Relaxed structures from a DFT study of MoO2(acac)2 adsorbed on Mo(321) precovered with 9.0 NH per nm²

They can include metastable forms and reference structures, such as a clean host or a free molecule. Learned potentials proposed many of the starting structures, and made any amorphous part.

A slab (H15Mo99N15), relaxed in rev-vdW-DF2 with the first 45 atoms held:
129
Lattice="13.6343 0 0 -5.9991 12.2436 0 0 0 25" pbc="T T F"
Mo 0 0 6
Mo 2.363 1.36 6
Mo 4.727 2.721 6
Mo 7.09 4.081 6
Mo 9.453 5.442 6
Mo -1.818 6.802 6
Mo 0.545 8.162 6
Mo 2.909 9.523 6
Mo 5.272 10.883 6
Mo 9.271 0.291 6.841
Mo 11.635 1.652 6.841
Mo 0.364 3.012 6.841
Mo 2.727 4.373 6.841
Mo 5.09 5.733 6.841
Mo 7.453 7.093 6.841
Mo -3.818 8.454 6.841
Mo -1.454 9.814 6.841
Mo 0.909 11.175 6.841
Mo 4.908 0.583 7.683
Mo 7.272 1.943 7.683
Mo 9.635 3.304 7.683
Mo -1.636 4.664 7.683
Mo 0.727 6.025 7.683
Mo 3.09 7.385 7.683
Mo 5.454 8.745 7.683
Mo 7.817 10.106 7.683
Mo -3.454 11.466 7.683
Mo 0.545 0.875 8.525
Mo 2.909 2.235 8.525
Mo 5.272 3.595 8.525
Mo 7.635 4.956 8.525
Mo 9.998 6.316 8.525
Mo -1.272 7.677 8.525
Mo 1.091 9.037 8.525
Mo 3.454 10.397 8.525
Mo 5.817 11.758 8.525
Mo 9.817 1.166 9.366
Mo 12.18 2.526 9.366
Mo 0.909 3.887 9.366
Mo 3.272 5.247 9.366
Mo 5.636 6.608 9.366
Mo 7.999 7.968 9.366
Mo -3.272 9.328 9.366
Mo -0.909 10.689 9.366
Mo 1.454 12.049 9.366
Mo 3.093 0.104 10.209
Mo 5.463 1.48 10.201
Mo 7.821 2.832 10.206
Mo 10.182 4.191 10.218
Mo -1.087 5.548 10.209
Mo 1.283 6.911 10.202
Mo 3.652 8.264 10.206
Mo 6.011 9.629 10.204
Mo -5.269 10.988 10.199
Mo 12.398 0.421 11.035
Mo 1.128 1.788 11.018
Mo 3.479 3.134 11.011
Mo 5.833 4.491 11.047
Mo 8.205 5.854 11.046
Mo -0.666 8.58 11.009
Mo 4.06 11.304 11.025
Mo -3.047 7.212 11.058
Mo 1.681 9.951 11.051
Mo 8.007 0.703 11.915
Mo 1.457 4.758 11.916
Mo 8.543 8.855 11.946
Mo -2.713 10.197 11.925
Mo -0.356 11.569 11.917
Mo 10.376 2.044 11.966
Mo -0.909 3.405 11.963
Mo 3.82 6.114 11.953
Mo 6.191 7.48 11.953
Mo 3.68 1.024 12.727
Mo 5.994 2.374 12.755
Mo 8.393 3.76 12.784
Mo 10.782 5.107 12.786
Mo -0.491 6.488 12.782
Mo 1.867 7.873 12.756
Mo 4.255 9.188 12.778
Mo 6.582 10.573 12.791
Mo -4.72 11.951 12.757
Mo 2.222 10.808 13.416
Mo 13.005 1.271 13.484
Mo 1.761 2.616 13.478
Mo -2.445 8.117 13.457
Mo -0.173 9.405 13.515
Mo 4.575 12.127 13.509
Mo 4.035 3.977 13.555
Mo 6.409 5.353 13.587
Mo 8.807 6.738 13.567
Mo -2.378 11.101 14.3
Mo 8.349 1.464 14.366
Mo 1.72 5.569 14.385
Mo 4.091 6.85 14.443
Mo 6.51 8.245 14.425
Mo 8.914 9.623 14.403
Mo 0.102 12.227 14.355
Mo 10.699 2.763 14.532
Mo -0.538 4.131 14.53
N 6.438 1.905 14.82
N 8.76 3.422 14.822
N 11.144 4.726 14.817
N 2.188 7.477 14.837
N -4.27 11.556 14.847
N -0.189 6.112 14.858
N 4.588 8.777 14.866
N 6.976 10.167 14.854
N 4.975 5.034 15.044
N 7.407 6.445 15.023
N -3.766 7.865 14.999
N 1.414 3.679 15.218
N 10.114 0.9 15.26
N -1.068 2.261 15.267
N -0.604 10.576 15.251
H 6.078 2.562 15.517
H 10.852 5.406 15.525
H -4.623 12.218 15.546
H 8.483 4.075 15.563
H -0.541 6.74 15.588
H 1.835 8.112 15.56
H 4.229 9.448 15.557
H 6.667 10.817 15.587
H 5.041 4.829 16.048
H 7.439 6.25 16.032
H -3.72 7.626 15.996
H 1.739 3.378 16.142
H 10.338 0.559 16.2
H -0.758 1.874 16.166
H -0.433 10.193 16.185

A slab (H15Mo99N15), relaxed in rev-vdW-DF2 with the first 45 atoms held:
129
Lattice="13.6343 0 0 -5.9991 12.2436 0 0 0 25" pbc="T T F"
Mo 0 0 6
Mo 2.363 1.36 6
Mo 4.727 2.721 6
Mo 7.09 4.081 6
Mo 9.453 5.442 6
Mo -1.818 6.802 6
Mo 0.545 8.162 6
Mo 2.909 9.523 6
Mo 5.272 10.883 6
Mo 9.271 0.291 6.841
Mo 11.635 1.652 6.841
Mo 0.364 3.012 6.841
Mo 2.727 4.373 6.841
Mo 5.09 5.733 6.841
Mo 7.453 7.093 6.841
Mo -3.818 8.454 6.841
Mo -1.454 9.814 6.841
Mo 0.909 11.175 6.841
Mo 4.908 0.583 7.683
Mo 7.272 1.943 7.683
Mo 9.635 3.304 7.683
Mo -1.636 4.664 7.683
Mo 0.727 6.025 7.683
Mo 3.09 7.385 7.683
Mo 5.454 8.745 7.683
Mo 7.817 10.106 7.683
Mo -3.454 11.466 7.683
Mo 0.545 0.875 8.525
Mo 2.909 2.235 8.525
Mo 5.272 3.595 8.525
Mo 7.635 4.956 8.525
Mo 9.998 6.316 8.525
Mo -1.272 7.677 8.525
Mo 1.091 9.037 8.525
Mo 3.454 10.397 8.525
Mo 5.817 11.758 8.525
Mo 9.817 1.166 9.366
Mo 12.18 2.526 9.366
Mo 0.909 3.887 9.366
Mo 3.272 5.247 9.366
Mo 5.636 6.608 9.366
Mo 7.999 7.968 9.366
Mo -3.272 9.328 9.366
Mo -0.909 10.689 9.366
Mo 1.454 12.049 9.366
Mo 3.099 0.1 10.197
Mo 5.452 1.475 10.193
Mo 7.815 2.832 10.206
Mo 10.19 4.191 10.217
Mo -1.081 5.557 10.208
Mo 1.274 6.918 10.204
Mo 3.648 8.274 10.207
Mo 6.011 9.621 10.214
Mo -5.263 10.974 10.212
Mo 12.413 0.397 11.034
Mo 1.113 1.76 11.003
Mo 3.461 3.142 11.019
Mo 5.819 4.511 11.041
Mo 8.191 5.862 11.027
Mo -3.072 7.195 11.04
Mo -0.705 8.573 11.046
Mo 4.072 11.305 11.021
Mo 1.683 9.951 11.06
Mo 8 0.696 11.929
Mo 10.393 2.021 11.905
Mo -0.898 3.407 11.92
Mo 1.451 4.781 11.907
Mo 3.819 6.129 11.946
Mo -0.373 11.578 11.942
Mo 6.19 7.477 11.966
Mo 8.559 8.829 11.962
Mo -2.718 10.185 11.953
Mo 5.964 2.439 12.722
Mo 8.402 3.762 12.713
Mo 10.744 5.078 12.747
Mo 3.686 1.039 12.758
Mo -0.545 6.447 12.791
Mo 1.843 7.842 12.758
Mo 4.225 9.218 12.794
Mo 6.586 10.563 12.797
Mo -4.656 11.927 12.787
Mo 12.99 1.245 13.51
Mo 1.65 2.631 13.459
Mo 2.289 10.856 13.461
Mo 4.561 12.191 13.521
Mo 3.97 4.013 13.591
Mo 6.412 5.344 13.588
Mo 8.795 6.683 13.589
Mo -2.475 8.085 13.581
Mo -0.096 9.455 13.57
Mo 8.308 1.662 14.294
Mo 10.826 2.812 14.265
Mo 6.02 0.119 14.387
Mo -0.499 4.056 14.414
Mo 1.753 5.56 14.397
Mo 4.066 6.897 14.438
Mo 6.462 8.253 14.45
Mo 8.841 9.623 14.445
Mo -2.411 10.994 14.423
N 4.084 0.663 14.831
N 6.41 2.076 14.812
N 2.139 7.494 14.832
N -0.179 5.984 14.894
N 4.547 8.818 14.882
N 6.916 10.184 14.88
N -4.332 11.546 14.884
N 2.411 3.687 15.048
N 4.975 5.078 15.031
N 7.35 6.476 15.033
N 9.73 7.831 15.025
N -1.502 9.195 15.027
N 0.941 10.61 14.992
N 10.029 1.155 15.209
N -1.066 2.325 15.295
H 3.767 1.355 15.52
H 6.02 2.729 15.499
H -0.58 6.612 15.598
H 1.783 8.121 15.562
H 4.198 9.49 15.575
H 6.575 10.832 15.6
H -4.67 12.204 15.596
H 2.517 3.448 16.04
H 4.997 4.926 16.048
H 7.414 6.213 16.023
H 9.773 7.581 16.02
H -1.478 8.999 16.035
H 0.983 10.361 15.987
H 10.257 0.832 16.156
H -0.856 1.975 16.237

A slab (H15Mo99N15), relaxed in rev-vdW-DF2 with the first 45 atoms held:
129
Lattice="13.6343 0 0 -5.9991 12.2436 0 0 0 25" pbc="T T F"
Mo 0 0 6
Mo 2.363 1.36 6
Mo 4.727 2.721 6
Mo 7.09 4.081 6
Mo 9.453 5.442 6
Mo -1.818 6.802 6
Mo 0.545 8.162 6
Mo 2.909 9.523 6
Mo 5.272 10.883 6
Mo 9.271 0.291 6.841
Mo 11.635 1.652 6.841
Mo 0.364 3.012 6.841
Mo 2.727 4.373 6.841
Mo 5.09 5.733 6.841
Mo 7.453 7.093 6.841
Mo -3.818 8.454 6.841
Mo -1.454 9.814 6.841
Mo 0.909 11.175 6.841
Mo 4.908 0.583 7.683
Mo 7.272 1.943 7.683
Mo 9.635 3.304 7.683
Mo -1.636 4.664 7.683
Mo 0.727 6.025 7.683
Mo 3.09 7.385 7.683
Mo 5.454 8.745 7.683
Mo 7.817 10.106 7.683
Mo -3.454 11.466 7.683
Mo 0.545 0.875 8.525
Mo 2.909 2.235 8.525
Mo 5.272 3.595 8.525
Mo 7.635 4.956 8.525
Mo 9.998 6.316 8.525
Mo -1.272 7.677 8.525
Mo 1.091 9.037 8.525
Mo 3.454 10.397 8.525
Mo 5.817 11.758 8.525
Mo 9.817 1.166 9.366
Mo 12.18 2.526 9.366
Mo 0.909 3.887 9.366
Mo 3.272 5.247 9.366
Mo 5.636 6.608 9.366
Mo 7.999 7.968 9.366
Mo -3.272 9.328 9.366
Mo -0.909 10.689 9.366
Mo 1.454 12.049 9.366
Mo 3.103 0.098 10.206
Mo 5.459 1.468 10.192
Mo 7.823 2.833 10.211
Mo 10.193 4.19 10.196
Mo -1.091 5.547 10.228
Mo 1.279 6.923 10.204
Mo 3.641 8.271 10.209
Mo 6.012 9.625 10.206
Mo -5.26 10.982 10.209
Mo 12.413 0.404 11.03
Mo 1.143 1.765 11.038
Mo 3.469 3.134 10.992
Mo 5.829 4.517 11.022
Mo 8.192 5.861 11.033
Mo -3.082 7.213 11.033
Mo -0.706 8.566 11.043
Mo 4.067 11.311 11.017
Mo 1.68 9.942 11.066
Mo 8.018 0.698 11.93
Mo 10.391 2.045 11.94
Mo -0.897 3.38 11.935
Mo 1.442 4.765 11.941
Mo 3.812 6.138 11.91
Mo -0.36 11.562 11.945
Mo 6.188 7.488 11.957
Mo 8.554 8.842 11.957
Mo -2.705 10.191 11.958
Mo 5.999 2.429 12.718
Mo 8.392 3.772 12.706
Mo -0.509 6.477 12.73
Mo 3.706 1.045 12.781
Mo 10.721 5.106 12.765
Mo 1.813 7.799 12.788
Mo 4.215 9.229 12.766
Mo 6.589 10.574 12.796
Mo -4.669 11.916 12.793
Mo 13.003 1.273 13.502
Mo 1.77 2.609 13.495
Mo 4.014 4.003 13.466
Mo 2.287 10.844 13.459
Mo 4.571 12.173 13.521
Mo 6.373 5.354 13.591
Mo 8.753 6.722 13.578
Mo -2.456 8.082 13.579
Mo -0.091 9.448 13.579
Mo 8.346 1.655 14.292
Mo 6.027 0.121 14.387
Mo 10.812 2.79 14.42
Mo -0.491 4.128 14.406
Mo 1.824 5.434 14.419
Mo 4.113 6.917 14.39
Mo 6.437 8.26 14.449
Mo 8.842 9.618 14.435
Mo -2.406 10.982 14.441
N 6.448 2.072 14.814
N 11.212 4.785 14.759
N 4.094 0.646 14.864
N 2.179 7.361 14.881
N 4.517 8.841 14.853
N 6.917 10.183 14.885
N -4.322 11.54 14.887
N 4.817 5.054 15.036
N 7.333 6.464 15.034
N 9.742 7.809 15.017
N -1.502 9.202 15.035
N 0.945 10.603 14.994
N 10.077 1.078 15.225
N -1.022 2.26 15.269
N 1.295 3.69 15.285
H 6.053 2.733 15.491
H 10.938 5.431 15.502
H 3.785 1.327 15.569
H 1.807 7.993 15.595
H 4.139 9.467 15.574
H 6.586 10.841 15.601
H -4.669 12.195 15.598
H 4.892 4.849 16.039
H 7.407 6.219 16.028
H 9.751 7.631 16.029
H -1.448 8.948 16.027
H 0.993 10.363 15.991
H 10.309 0.707 16.153
H -0.711 1.983 16.21
H 1.528 3.26 16.186

A slab (H15Mo99N15), relaxed in rev-vdW-DF2 with the first 45 atoms held:
129
Lattice="13.6343 0 0 -5.9991 12.2436 0 0 0 25" pbc="T T F"
Mo 0 0 6
Mo 2.363 1.36 6
Mo 4.727 2.721 6
Mo 7.09 4.081 6
Mo 9.453 5.442 6
Mo -1.818 6.802 6
Mo 0.545 8.162 6
Mo 2.909 9.523 6
Mo 5.272 10.883 6
Mo 9.271 0.291 6.841
Mo 11.635 1.652 6.841
Mo 0.364 3.012 6.841
Mo 2.727 4.373 6.841
Mo 5.09 5.733 6.841
Mo 7.453 7.093 6.841
Mo -3.818 8.454 6.841
Mo -1.454 9.814 6.841
Mo 0.909 11.175 6.841
Mo 4.908 0.583 7.683
Mo 7.272 1.943 7.683
Mo 9.635 3.304 7.683
Mo -1.636 4.664 7.683
Mo 0.727 6.025 7.683
Mo 3.09 7.385 7.683
Mo 5.454 8.745 7.683
Mo 7.817 10.106 7.683
Mo -3.454 11.466 7.683
Mo 0.545 0.875 8.525
Mo 2.909 2.235 8.525
Mo 5.272 3.595 8.525
Mo 7.635 4.956 8.525
Mo 9.998 6.316 8.525
Mo -1.272 7.677 8.525
Mo 1.091 9.037 8.525
Mo 3.454 10.397 8.525
Mo 5.817 11.758 8.525
Mo 9.817 1.166 9.366
Mo 12.18 2.526 9.366
Mo 0.909 3.887 9.366
Mo 3.272 5.247 9.366
Mo 5.636 6.608 9.366
Mo 7.999 7.968 9.366
Mo -3.272 9.328 9.366
Mo -0.909 10.689 9.366
Mo 1.454 12.049 9.366
Mo 3.084 0.118 10.197
Mo 5.445 1.475 10.194
Mo 7.818 2.832 10.211
Mo 10.189 4.201 10.203
Mo -1.087 5.548 10.208
Mo 1.279 6.916 10.198
Mo 3.645 8.271 10.207
Mo 6.008 9.621 10.213
Mo -5.277 10.989 10.199
Mo 12.381 0.405 11.012
Mo 1.11 1.776 11.03
Mo 3.458 3.142 11.036
Mo 5.836 4.509 11.023
Mo 8.205 5.852 11.032
Mo -0.69 8.587 11.022
Mo 4.061 11.299 11.024
Mo -3.053 7.216 11.063
Mo 1.678 9.94 11.067
Mo 7.999 0.672 11.921
Mo 10.368 2.035 11.929
Mo -0.913 3.408 11.915
Mo 1.45 4.764 11.949
Mo -2.738 10.207 11.889
Mo -0.373 11.587 11.916
Mo 3.818 6.121 11.954
Mo 6.192 7.475 11.961
Mo 8.54 8.837 11.957
Mo 5.993 2.434 12.722
Mo 8.41 3.737 12.722
Mo 3.669 1.058 12.762
Mo 10.736 5.073 12.79
Mo -0.512 6.496 12.771
Mo 1.859 7.818 12.776
Mo 4.219 9.199 12.79
Mo 6.593 10.57 12.795
Mo -4.685 11.931 12.767
Mo 12.912 1.27 13.487
Mo -2.433 8.14 13.506
Mo -0.195 9.468 13.539
Mo 2.248 10.816 13.456
Mo 4.565 12.134 13.517
Mo 1.621 2.648 13.587
Mo 4.035 4.007 13.577
Mo 6.45 5.345 13.574
Mo 8.814 6.705 13.569
Mo -2.423 11.056 14.248
Mo 8.319 1.577 14.294
Mo 6.029 0.09 14.394
Mo 10.734 2.707 14.417
Mo -0.612 4.183 14.404
Mo 1.714 5.525 14.442
Mo 4.109 6.89 14.438
Mo 6.482 8.236 14.443
Mo 8.926 9.598 14.419
N 4.124 0.663 14.848
N 6.434 2.058 14.799
N 2.181 7.464 14.848
N 11.097 4.626 14.892
N -0.204 6.108 14.856
N 4.567 8.82 14.866
N 6.971 10.147 14.861
N -4.328 11.525 14.859
N 0.112 2.325 15.043
N 2.623 3.712 15.032
N 5.016 5.093 15.023
N 7.399 6.468 15.028
N -3.796 7.819 15.007
N 0.862 10.533 14.998
N 10.032 1.029 15.278
H 3.822 1.353 15.545
H 6.061 2.709 15.497
H 1.843 8.137 15.545
H 10.708 5.268 15.589
H -0.572 6.751 15.567
H 4.228 9.486 15.571
H 6.664 10.821 15.573
H -4.69 12.158 15.581
H 0.213 2.106 16.04
H 2.66 3.526 16.043
H 5.033 4.906 16.033
H 7.451 6.195 16.016
H 9.865 7.598 16.009
H 0.953 10.289 15.991
H 10.211 0.612 16.196

A slab (C10H29Mo100N15O6), relaxed in rev-vdW-DF2 with the first 45 atoms held:
160
Lattice="13.6343 0 0 -5.9991 12.2436 0 0 0 30" pbc="T T F"
Mo 0 0 6
Mo 2.363 1.36 6
Mo 4.727 2.721 6
Mo 7.09 4.081 6
Mo 9.453 5.442 6
Mo -1.818 6.802 6
Mo 0.545 8.162 6
Mo 2.909 9.523 6
Mo 5.272 10.883 6
Mo 9.271 0.291 6.841
Mo 11.635 1.652 6.841
Mo 0.364 3.012 6.841
Mo 2.727 4.373 6.841
Mo 5.09 5.733 6.841
Mo 7.453 7.093 6.841
Mo -3.818 8.454 6.841
Mo -1.454 9.814 6.841
Mo 0.909 11.175 6.841
Mo 4.908 0.583 7.683
Mo 7.272 1.943 7.683
Mo 9.635 3.304 7.683
Mo -1.636 4.664 7.683
Mo 0.727 6.025 7.683
Mo 3.09 7.385 7.683
Mo 5.454 8.745 7.683
Mo 7.817 10.106 7.683
Mo -3.454 11.466 7.683
Mo 0.545 0.875 8.525
Mo 2.909 2.235 8.525
Mo 5.272 3.595 8.525
Mo 7.635 4.956 8.525
Mo 9.998 6.316 8.525
Mo -1.272 7.677 8.525
Mo 1.091 9.037 8.525
Mo 3.454 10.397 8.525
Mo 5.817 11.758 8.525
Mo 9.817 1.166 9.366
Mo 12.18 2.526 9.366
Mo 0.909 3.887 9.366
Mo 3.272 5.247 9.366
Mo 5.636 6.608 9.366
Mo 7.999 7.968 9.366
Mo -3.272 9.328 9.366
Mo -0.909 10.689 9.366
Mo 1.454 12.049 9.366
Mo 3.085 0.111 10.194
Mo 5.461 1.474 10.221
Mo 7.828 2.805 10.214
Mo 10.184 4.164 10.199
Mo -1.102 5.538 10.184
Mo 1.253 6.9 10.191
Mo 3.607 8.273 10.199
Mo 6 9.621 10.237
Mo -5.263 10.993 10.18
Mo 3.485 3.162 11.021
Mo 5.856 4.495 11.044
Mo 8.212 5.83 10.998
Mo -3.074 7.183 10.999
Mo -0.721 8.566 11.032
Mo 12.385 0.389 11.055
Mo 1.129 1.766 11.059
Mo 1.634 9.921 11.063
Mo 4.007 11.282 11.055
Mo 10.362 2.018 11.944
Mo -0.915 3.397 11.933
Mo 1.418 4.787 11.885
Mo 3.81 6.156 11.88
Mo 6.185 7.496 11.891
Mo 8.569 8.828 11.936
Mo -2.754 10.219 11.893
Mo -0.386 11.543 11.916
Mo 7.974 0.669 11.962
Mo 3.701 1.102 12.727
Mo 6.045 2.435 12.745
Mo 6.688 10.506 12.723
Mo 8.454 3.7 12.772
Mo 10.747 5.09 12.753
Mo -0.493 6.487 12.786
Mo 1.804 7.832 12.802
Mo 4.243 9.186 12.795
Mo -4.686 11.877 12.837
Mo -2.532 7.994 13.421
Mo 1.715 2.74 13.467
Mo 3.91 4.121 13.498
Mo 6.401 5.338 13.482
Mo 8.702 6.7 13.49
Mo 12.979 1.264 13.572
Mo -0.379 9.496 13.59
Mo 2.103 10.708 13.633
Mo 4.589 12.061 13.609
Mo 4.228 6.975 14.321
N 2.902 8.755 14.35
N 5.367 10.067 14.289
Mo 10.662 2.716 14.427
Mo -0.564 4.167 14.377
Mo -2.457 11.272 14.428
Mo 5.94 0.136 14.494
Mo 8.361 1.326 14.501
Mo 1.776 5.684 14.493
Mo 6.701 8.296 14.51
O 5.627 3.771 14.579
Mo -4.556 9.601 14.665
N 4.074 0.935 14.84
N 8.71 3.283 14.829
N 11.13 4.64 14.833
N -0.253 6.099 14.814
N -4.384 11.629 14.938
N 11.597 0.961 15.044
N 0.378 2.415 14.976
N -2.308 9.278 15.027
N 0.646 10.497 15.063
N 3.172 11.771 15.073
N 8.506 7.555 15.28
H 5.159 10.189 15.289
H 2.822 8.906 15.364
H 3.847 1.67 15.523
H 8.289 3.902 15.534
H 10.793 5.327 15.516
H -0.621 6.636 15.608
H -4.828 12.209 15.658
N 6.821 1.335 15.772
O 5.563 7.303 15.837
N 7.528 9.734 15.81
H 11.671 0.729 16.041
H 0.478 2.251 15.985
Mo 5.046 5.189 15.982
O 3.175 6.173 16.016
H -2.053 8.995 15.983
H 7.109 10.655 16.009
H 0.698 10.308 16.071
H 3.265 11.533 16.069
H 8.532 7.346 16.283
H 6.481 2.03 16.448
O 4.032 3.524 16.687
O 6.957 4.711 16.695
C 1.959 5.853 16.661
H 1.255 7.903 16.722
H 9.574 5.086 17.222
H 2.554 1.392 17.293
C 2.853 3.532 17.293
C 1.92 4.547 17.289
C 1.346 7.025 17.382
H 9.046 3.474 17.715
H 0.338 6.761 17.739
H 0.997 4.353 17.843
C 7.517 4.982 17.83
O 4.741 5.88 17.938
C 2.557 2.236 18.006
C 8.953 4.545 17.955
H 1.955 7.302 18.261
H 1.589 2.264 18.526
H 3.348 2.019 18.741
C 6.891 5.612 18.909
C 5.542 5.993 18.928
H 9.348 4.73 18.96
H 7.477 5.768 19.813
H 4.585 7.601 19.959
C 4.931 6.577 20.173
H 4.045 5.989 20.455
H 5.636 6.604 21.012

A slab (C10H29Mo100N15O6, net moment 1.9 μB), relaxed in rev-vdW-DF2 with the first 45 atoms held:
160
Lattice="13.6343 0 0 -5.9991 12.2436 0 0 0 30" pbc="T T F"
Mo 0 0 6
Mo 2.363 1.36 6
Mo 4.727 2.721 6
Mo 7.09 4.081 6
Mo 9.453 5.442 6
Mo -1.818 6.802 6
Mo 0.545 8.162 6
Mo 2.909 9.523 6
Mo 5.272 10.883 6
Mo 9.271 0.291 6.841
Mo 11.635 1.652 6.841
Mo 0.364 3.012 6.841
Mo 2.727 4.373 6.841
Mo 5.09 5.733 6.841
Mo 7.453 7.093 6.841
Mo -3.818 8.454 6.841
Mo -1.454 9.814 6.841
Mo 0.909 11.175 6.841
Mo 4.908 0.583 7.683
Mo 7.272 1.943 7.683
Mo 9.635 3.304 7.683
Mo -1.636 4.664 7.683
Mo 0.727 6.025 7.683
Mo 3.09 7.385 7.683
Mo 5.454 8.745 7.683
Mo 7.817 10.106 7.683
Mo -3.454 11.466 7.683
Mo 0.545 0.875 8.525
Mo 2.909 2.235 8.525
Mo 5.272 3.595 8.525
Mo 7.635 4.956 8.525
Mo 9.998 6.316 8.525
Mo -1.272 7.677 8.525
Mo 1.091 9.037 8.525
Mo 3.454 10.397 8.525
Mo 5.817 11.758 8.525
Mo 9.817 1.166 9.366
Mo 12.18 2.526 9.366
Mo 0.909 3.887 9.366
Mo 3.272 5.247 9.366
Mo 5.636 6.608 9.366
Mo 7.999 7.968 9.366
Mo -3.272 9.328 9.366
Mo -0.909 10.689 9.366
Mo 1.454 12.049 9.366
Mo 3.089 0.09 10.17
Mo 5.437 1.448 10.191
Mo 7.821 2.795 10.212
Mo 10.176 4.17 10.208
Mo -1.089 5.535 10.209
Mo 1.275 6.908 10.205
Mo 3.643 8.265 10.197
Mo 6.014 9.621 10.216
Mo -5.276 10.986 10.209
Mo 1.118 1.771 11.028
Mo 3.49 3.105 11.031
Mo 5.83 4.462 11.004
Mo 4.026 11.303 11.05
Mo 12.381 0.414 11.053
Mo 8.189 5.834 11.059
Mo -3.092 7.183 11.063
Mo -0.711 8.554 11.072
Mo 1.659 9.931 11.076
Mo 7.97 0.704 11.904
Mo 10.38 2.046 11.947
Mo -0.914 3.44 11.932
Mo 1.476 4.792 11.925
Mo 3.823 6.158 11.918
Mo 6.189 7.52 11.895
Mo -2.726 10.183 11.889
Mo -0.401 11.572 11.882
Mo 8.546 8.84 11.962
Mo -4.577 11.941 12.736
Mo 3.616 0.983 12.802
Mo 6.026 2.357 12.805
Mo 8.449 3.733 12.805
Mo 10.777 5.148 12.802
Mo -0.452 6.516 12.784
Mo 1.971 7.839 12.812
Mo 4.287 9.233 12.807
Mo 6.636 10.684 12.799
Mo 12.985 1.252 13.541
Mo 1.622 2.692 13.484
Mo 6.311 5.176 13.472
Mo 2.097 10.795 13.522
Mo 3.979 3.907 13.551
Mo -0.277 9.43 13.637
Mo 4.415 12.122 13.598
Mo 8.527 6.674 13.672
Mo -2.632 8.026 13.668
N 7.082 3.332 14.324
N -1.742 6.014 14.316
N 0.707 7.308 14.335
N 2.887 9.029 14.263
Mo 5.865 0.073 14.435
Mo 8.339 1.43 14.402
N 4.697 1.892 14.367
Mo -0.584 4.102 14.418
N 9.58 4.539 14.364
Mo 1.832 5.482 14.442
Mo 4.423 6.654 14.359
Mo 6.395 8.312 14.363
Mo 8.817 9.625 14.373
N 5.375 10.15 14.369
N 7.829 11.503 14.367
Mo 10.697 2.721 14.452
Mo -2.4 10.822 14.476
N 6.832 6.442 15.099
N 9.53 7.83 15.111
N -1.612 9.043 15.133
O 0.81 10.53 15.108
N 12.497 2.297 15.309
N 1.213 3.7 15.291
H 9.305 4.844 15.309
H -1.877 6.145 15.33
H 0.469 7.605 15.294
H 2.898 8.883 15.284
H 5.106 10.419 15.331
H 7.625 11.748 15.347
N 10.079 0.969 15.368
H 4.573 2.093 15.369
H 6.985 3.339 15.351
N 3.602 5.045 15.366
O 7.143 0.878 15.911
H 2.213 0.792 16.028
H 6.996 6.169 16.075
H 9.645 7.665 16.12
H -1.513 8.803 16.13
H -0.901 1.947 16.247
H 1.481 3.287 16.194
H 10.236 0.633 16.327
H 3.78 4.635 16.292
O -1.365 11.877 16.286
C -2.62 11.308 16.665
C 2.365 0.167 16.924
Mo 0.582 11.459 16.941
H -4.603 11.968 17.205
O 2.475 10.976 17.486
C -2.548 10.272 17.691
H 2.705 0.808 17.761
H 5.134 11.176 17.84
O -0.183 9.871 17.864
H -3.524 9.951 18.067
C -1.456 9.628 18.209
H 4.496 9.678 18.529
C 3.115 11.317 18.562
O 6.409 0.289 18.662
C 4.513 10.771 18.659
H -1.118 7.612 18.89
C -1.587 8.545 19.246
H -2.637 8.343 19.494
C 7.297 0.449 19.59
H 4.991 11.018 19.614
C 2.586 12.134 19.571
H -1.055 8.834 20.166
H 9.229 0.104 20.424
H 6.553 2.295 20.378
C 6.852 1.301 20.745
H 5.962 0.853 21.212
H 7.636 1.418 21.502
